{"formula": "reaction Ir(EtCp)(chd)* + H* → Ir(chd)* + EtCpH* on Ir(111)", "case": "EtCpH: 1-ethylcyclopentadiene, chd: 1,3-cyclohexadiene", "xc": "harmonic transition-state theory on optB88-vdW//rev-vdW-DF2", "remark": "the same calculation in rev-vdW-DF2 missed its lab check on barriers; the path may rise further; only an estimate, as no saddle converged", "log10 of the forward rate constant in s⁻¹ (200 °C, per site at unit coverages)": -0.8, "log10 of the forward rate constant in s⁻¹ (300 °C, per site at unit coverages)": 1.6, "log10 of the forward rate constant in s⁻¹ (400 °C, per site at unit coverages)": 3.4, "log10 of the backward rate constant in s⁻¹ (300 °C, per site at unit coverages)": -18.4}
{"formula": "Al(N(CH3)2)3Br* → Al(N(CH3)2)2Br* + N(CH3)2* on the Al/Sc-terminated Al3Sc(111) surface", "xc": "harmonic transition-state theory on optB88-vdW//rev-vdW-DF2", "remark": "the same calculation in rev-vdW-DF2 missed its lab check on barriers", "log10 of the forward rate constant in s⁻¹ (200 °C)": 6.4, "log10 of the forward rate constant in s⁻¹ (300 °C)": 7.7, "log10 of the forward rate constant in s⁻¹ (400 °C)": 8.6, "log10 of the backward rate constant in s⁻¹ (300 °C, per site at unit coverages)": 5.7}
{"formula": "the reaction TaI2* → TaI* + I* on N-terminated ε-TaN(10-11)", "xc": "harmonic transition-state theory on rev-vdW-DF2", "remark": "this method missed its lab check on barriers", "log10 of the forward rate constant in s⁻¹ (200 °C)": 11.3, "log10 of the forward rate constant in s⁻¹ (300 °C)": 11.5, "log10 of the forward rate constant in s⁻¹ (400 °C)": 11.7, "log10 of the backward rate constant in s⁻¹ (300 °C, per site at unit coverages)": 10.2}
{"formula": "CH3NH2(ads) → CH3(ads) + NH2(ads) on mixed-terminated (Ni/Si) NiSi(111)", "xc": "harmonic transition-state theory on optB88-vdW//rev-vdW-DF2", "remark": "the same calculation in rev-vdW-DF2 missed its lab check on barriers", "log10 of the forward rate constant in s⁻¹ (200 °C)": -1.0, "log10 of the forward rate constant in s⁻¹ (300 °C)": 1.9, "log10 of the forward rate constant in s⁻¹ (400 °C)": 3.9, "log10 of the backward rate constant in s⁻¹ (300 °C, per site at unit coverages)": -10.6, "log10 of the reaction probability per collision from the gas (300 °C)": -2.9}
{"formula": "reaction MoCpN(CO)* → MoCp(CO)* + N* on Mo(110)", "xc": "harmonic transition-state theory on optB88-vdW//rev-vdW-DF2", "remark": "the same calculation in rev-vdW-DF2 missed its lab check on barriers", "log10 of the forward rate constant in s⁻¹ (200 °C)": 4.5, "log10 of the forward rate constant in s⁻¹ (300 °C)": 6.1, "log10 of the forward rate constant in s⁻¹ (400 °C)": 7.1}
{"formula": "Ti(CH3CH(CH2)CH3)F3* → TiF3* + CH3CH(CH2)CH3* on the Al-terminated γ-TiAl(110) surface", "xc": "harmonic transition-state theory on rev-vdW-DF2", "remark": "this method missed its lab check on barriers", "log10 of the forward rate constant in s⁻¹ (200 °C)": 4.0, "log10 of the forward rate constant in s⁻¹ (300 °C)": 5.7, "log10 of the forward rate constant in s⁻¹ (400 °C)": 7.0, "log10 of the backward rate constant in s⁻¹ (300 °C, per site at unit coverages)": 10.1}
{"formula": "reaction step from Al(CH3)3* and RuCl2(CO)3* to Al(CH3)3Cl* and RuCl(CO)3* on the Ru(0001) facet", "xc": "harmonic transition-state theory on optB88-vdW//rev-vdW-DF2", "remark": "the same calculation in rev-vdW-DF2 missed its lab check on barriers; only an estimate, as no saddle converged; further bonds break past the saddle", "log10 of the forward rate constant in s⁻¹ (200 °C, per site at unit coverages)": 6.7, "log10 of the forward rate constant in s⁻¹ (300 °C, per site at unit coverages)": 7.6, "log10 of the forward rate constant in s⁻¹ (400 °C, per site at unit coverages)": 8.3}
{"formula": "the reaction TiF4* + Si* → TiF3* + SiF* on Si-terminated C54-TiSi2(111) precovered with 8.8 Si per nm²", "case": "1.36 nm² cell", "xc": "harmonic transition-state theory on r2SCAN+rVV10//rev-vdW-DF2", "remark": "the same calculation in rev-vdW-DF2 missed its lab check on clean surfaces' barriers; the barrier may be too low, as DFT didn't follow the whole path; DFT didn't follow the whole path", "log10 of the forward rate constant in s⁻¹ (200 °C, per site at unit coverages)": 9.2, "log10 of the forward rate constant in s⁻¹ (300 °C, per site at unit coverages)": 9.7, "log10 of the forward rate constant in s⁻¹ (400 °C, per site at unit coverages)": 10.1, "log10 of the backward rate constant in s⁻¹ (300 °C, per site at unit coverages)": 7.3}
{"formula": "the reaction SiIOC(CH3)(CHC(CH3)(O))* → SiOC(CH3)(CHC(CH3)(O))* + I* on Si-terminated MnP-type RhSi(011) (axes b < a < c)", "xc": "harmonic transition-state theory on rev-vdW-DF2", "remark": "this method missed its lab check on barriers", "log10 of the forward rate constant in s⁻¹ (200 °C)": 4.1, "log10 of the forward rate constant in s⁻¹ (300 °C)": 5.6, "log10 of the forward rate constant in s⁻¹ (400 °C)": 6.6, "log10 of the backward rate constant in s⁻¹ (300 °C, per site at unit coverages)": 9.4}
{"formula": "dissociation of adsorbed CH2NC(CH3)NC into adsorbed CHNC(CH3)NC and H on Rh(111)", "xc": "harmonic transition-state theory on RPBE//rev-vdW-DF2", "log10 of the forward rate constant in s⁻¹ (200 °C)": 9.3, "log10 of the forward rate constant in s⁻¹ (300 °C)": 10.0, "log10 of the forward rate constant in s⁻¹ (400 °C)": 10.4, "log10 of the backward rate constant in s⁻¹ (300 °C, per site at unit coverages)": 7.1}
{"formula": "reaction Co(tmeda)* → Co* + tmeda* on Co/Si-terminated CoSi(100)", "case": "tmeda: tetramethylethylenediamine", "xc": "harmonic transition-state theory on rev-vdW-DF2", "remark": "this method missed its lab check on barriers; DFT didn't follow the whole path", "log10 of the forward rate constant in s⁻¹ (200 °C)": -1.4, "log10 of the forward rate constant in s⁻¹ (300 °C)": 1.0, "log10 of the forward rate constant in s⁻¹ (400 °C)": 2.7, "log10 of the backward rate constant in s⁻¹ (300 °C, per site at unit coverages)": 4.7}
{"formula": "decomposition of surface-bound Co(CH2CHCH2)(CO)3 to surface-bound Co(CO)3 and CH2CHCH2 on silicon-terminated CoSi2(111)", "xc": "harmonic transition-state theory on optB88-vdW//rev-vdW-DF2", "remark": "the same calculation in rev-vdW-DF2 missed its lab check on barriers; an adsorbed state has a lower form, perhaps behind a barrier; DFT didn't follow the whole path", "log10 of the forward rate constant in s⁻¹ (200 °C)": 3.6, "log10 of the forward rate constant in s⁻¹ (300 °C)": 5.2, "log10 of the forward rate constant in s⁻¹ (400 °C)": 6.3}
{"formula": "SiCl3F* → SiCl3* + F* step on the Si-terminated PtSi(011) slab (axes b < a < c)", "xc": "harmonic transition-state theory on r2SCAN+rVV10//rev-vdW-DF2", "remark": "the same calculation in rev-vdW-DF2 missed its lab check on barriers", "log10 of the forward rate constant in s⁻¹ (200 °C)": 2.1, "log10 of the forward rate constant in s⁻¹ (300 °C)": 3.9, "log10 of the forward rate constant in s⁻¹ (400 °C)": 5.2, "log10 of the backward rate constant in s⁻¹ (300 °C, per site at unit coverages)": -8.9, "log10 of the reaction probability per collision from the gas (300 °C)": -8.8}
{"formula": "reaction Rh(acac)3* → Rh(acac)2* + acac* on Al/Rh-terminated RhAl(110)", "case": "acac: acetylacetonate", "xc": "harmonic transition-state theory on r2SCAN+rVV10//rev-vdW-DF2", "remark": "the same calculation in rev-vdW-DF2 missed its lab check on barriers; DFT didn't follow the whole path", "log10 of the forward rate constant in s⁻¹ (200 °C)": 7.9, "log10 of the forward rate constant in s⁻¹ (300 °C)": 8.8, "log10 of the forward rate constant in s⁻¹ (400 °C)": 9.4, "log10 of the backward rate constant in s⁻¹ (300 °C, per site at unit coverages)": -13.8, "log10 of the reaction probability per collision from the gas (300 °C)": -0.4}
{"formula": "the reaction CHNH2* → CHNH* + H* on Ni(111)", "xc": "harmonic transition-state theory on optB88-vdW//rev-vdW-DF2", "remark": "the same calculation in rev-vdW-DF2 missed its lab check on barriers", "log10 of the forward rate constant in s⁻¹ (200 °C)": 5.5, "log10 of the forward rate constant in s⁻¹ (300 °C)": 6.9, "log10 of the forward rate constant in s⁻¹ (400 °C)": 7.9, "log10 of the backward rate constant in s⁻¹ (300 °C, per site at unit coverages)": 3.0}
{"formula": "the reaction W(N(CH3)2)* + H* → W* + HN(CH3)2* on Si-terminated tetragonal WSi2(112)", "xc": "harmonic transition-state theory on r2SCAN+rVV10//rev-vdW-DF2", "remark": "the same calculation in rev-vdW-DF2 missed its lab check on barriers; only an estimate, as no saddle converged", "log10 of the forward rate constant in s⁻¹ (200 °C, per site at unit coverages)": -9.3, "log10 of the forward rate constant in s⁻¹ (300 °C, per site at unit coverages)": -5.5, "log10 of the forward rate constant in s⁻¹ (400 °C, per site at unit coverages)": -2.8, "log10 of the backward rate constant in s⁻¹ (300 °C, per site at unit coverages)": 6.9}
{"formula": "dissociation of adsorbed WO2F2 into adsorbed WOF2 and O on W(110)", "xc": "harmonic transition-state theory on r2SCAN+rVV10//rev-vdW-DF2", "remark": "the same calculation in rev-vdW-DF2 missed its lab check on barriers", "log10 of the forward rate constant in s⁻¹ (200 °C)": 9.9, "log10 of the forward rate constant in s⁻¹ (300 °C)": 10.3, "log10 of the forward rate constant in s⁻¹ (400 °C)": 10.7, "log10 of the backward rate constant in s⁻¹ (300 °C, per site at unit coverages)": 5.5, "log10 of the reaction probability per collision from the gas (300 °C)": 0.0}
{"formula": "MoSi2(110) surface step Si2H6(a) → SiH3SiH2(a) + H(a) (tetragonal phase, Mo/Si-terminated)", "xc": "harmonic transition-state theory on r2SCAN+rVV10//rev-vdW-DF2", "remark": "the same calculation in rev-vdW-DF2 missed its lab check on barriers; an adsorbate has partly split; it probably has a faster way to split", "log10 of the forward rate constant in s⁻¹ (200 °C)": 3.7, "log10 of the forward rate constant in s⁻¹ (300 °C)": 5.4, "log10 of the forward rate constant in s⁻¹ (400 °C)": 6.6, "log10 of the backward rate constant in s⁻¹ (300 °C, per site at unit coverages)": 1.7}
{"formula": "reaction AlCpI* → AlI* + (Cp)* on Al-terminated Al3Ta(110)", "xc": "harmonic transition-state theory on r2SCAN+rVV10//rev-vdW-DF2", "remark": "the same calculation in rev-vdW-DF2 missed its lab check on barriers", "log10 of the forward rate constant in s⁻¹ (200 °C)": 4.9, "log10 of the forward rate constant in s⁻¹ (300 °C)": 6.3, "log10 of the forward rate constant in s⁻¹ (400 °C)": 7.2}
{"formula": "surface reaction Mo(OH)* + H* → Mo* + H2O* on the Si-terminated Mo5Si3(110) surface", "xc": "harmonic transition-state theory on r2SCAN+rVV10//rev-vdW-DF2", "remark": "the same calculation in rev-vdW-DF2 missed its lab check on barriers; probably too high; only an estimate, as no saddle converged", "log10 of the forward rate constant in s⁻¹ (200 °C, per site at unit coverages)": -7.7, "log10 of the forward rate constant in s⁻¹ (300 °C, per site at unit coverages)": -3.8, "log10 of the forward rate constant in s⁻¹ (400 °C, per site at unit coverages)": -1.2, "log10 of the backward rate constant in s⁻¹ (300 °C, per site at unit coverages)": 13.1}
{"formula": "formation of IrF5* and SiFI3* from IrF6* and SiI3* on the Si-terminated (011) facet of IrSi (unit cell with b < a < c)", "xc": "harmonic transition-state theory on r2SCAN+rVV10//rev-vdW-DF2", "remark": "the same calculation in rev-vdW-DF2 missed its lab check on barriers; only an estimate, as no saddle converged", "log10 of the forward rate constant in s⁻¹ (200 °C, per site at unit coverages)": -25.3, "log10 of the forward rate constant in s⁻¹ (300 °C, per site at unit coverages)": -18.5, "log10 of the forward rate constant in s⁻¹ (400 °C, per site at unit coverages)": -13.7, "log10 of the backward rate constant in s⁻¹ (300 °C, per site at unit coverages)": -26.3}
{"formula": "reaction Ni(CH2CHCH2)* → Ni* + CH2CHCH2* on Ni-terminated δ-Ni2Si(100) (axes b < a < c)", "xc": "harmonic transition-state theory on RPBE//rev-vdW-DF2", "remark": "the saddle has no imaginary mode on a rigid slab", "log10 of the forward rate constant in s⁻¹ (200 °C)": 10.6, "log10 of the forward rate constant in s⁻¹ (300 °C)": 11.0, "log10 of the forward rate constant in s⁻¹ (400 °C)": 11.3, "log10 of the backward rate constant in s⁻¹ (300 °C, per site at unit coverages)": 9.9}
{"formula": "transfer of one CH3CH(CH2)CH3 ligand from adsorbed Al(CH3CH(CH2)CH3)2Cl to the Al/Co-terminated CoAl(110) surface to leave adsorbed Al(CH3CH(CH2)CH3)Cl", "xc": "harmonic transition-state theory on rev-vdW-DF2", "remark": "this method missed its lab check on barriers; no saddle, as the path falls straight to the products", "log10 of the forward rate constant in s⁻¹ (200 °C)": 12.2, "log10 of the forward rate constant in s⁻¹ (300 °C)": 12.3, "log10 of the forward rate constant in s⁻¹ (400 °C)": 12.4, "log10 of the backward rate constant in s⁻¹ (300 °C, per site at unit coverages)": 8.3, "log10 of the reaction probability per collision from the gas (300 °C)": 0.0}
{"formula": "the reaction SiHF2* → SiF2* + H* on Ru/Si-terminated CsCl-type RuSi(110)", "xc": "harmonic transition-state theory on r2SCAN+rVV10//rev-vdW-DF2", "remark": "the same calculation in rev-vdW-DF2 missed its lab check on barriers", "log10 of the forward rate constant in s⁻¹ (200 °C)": 7.9, "log10 of the forward rate constant in s⁻¹ (300 °C)": 8.9, "log10 of the forward rate constant in s⁻¹ (400 °C)": 9.7, "log10 of the backward rate constant in s⁻¹ (300 °C, per site at unit coverages)": 10.3}
{"formula": "step in which adsorbed Al(CH3)3Cl and adsorbed RuCl3 react to give adsorbed Al(CH3)2Cl and adsorbed Ru(CH3)Cl3 on Al-terminated RuAl(100)", "xc": "harmonic transition-state theory on r2SCAN+rVV10//rev-vdW-DF2", "remark": "the same calculation in rev-vdW-DF2 missed its lab check on barriers; an adsorbate has partly split; a bond is so stretched that an adsorbate may be little more than its pieces; close to its periodic image, so may depend on the cell's size; the barrier may be far too high, as the path may not begin at the reactant's lowest pose; only an estimate, as no saddle converged", "log10 of the forward rate constant in s⁻¹ (200 °C, per site at unit coverages)": 1.5, "log10 of the forward rate constant in s⁻¹ (300 °C, per site at unit coverages)": 3.2, "log10 of the forward rate constant in s⁻¹ (400 °C, per site at unit coverages)": 4.5}
{"formula": "F atom transfer from adsorbed SiF2 to the Si-terminated TaSi2(10-12) surface, leaving SiF*", "xc": "harmonic transition-state theory on r2SCAN+rVV10//rev-vdW-DF2", "remark": "the same calculation in rev-vdW-DF2 missed its lab check on barriers; the surface itself rearranges", "log10 of the forward rate constant in s⁻¹ (200 °C)": 6.8, "log10 of the forward rate constant in s⁻¹ (300 °C)": 7.7, "log10 of the forward rate constant in s⁻¹ (400 °C)": 8.3, "log10 of the backward rate constant in s⁻¹ (300 °C, per site at unit coverages)": 7.1, "log10 of the reaction probability per collision from the gas (300 °C)": 0.0}
{"formula": "CH2NH(ads) → CH2N(ads) + H(ads) on IrAl(110) with mixed Al/Ir termination", "xc": "harmonic transition-state theory on r2SCAN+rVV10//rev-vdW-DF2", "remark": "the same calculation in rev-vdW-DF2 missed its lab check on barriers", "log10 of the forward rate constant in s⁻¹ (200 °C)": 2.9, "log10 of the forward rate constant in s⁻¹ (300 °C)": 4.8, "log10 of the forward rate constant in s⁻¹ (400 °C)": 6.1, "log10 of the backward rate constant in s⁻¹ (300 °C, per site at unit coverages)": -0.7, "log10 of the reaction probability per collision from the gas (300 °C)": 0.0}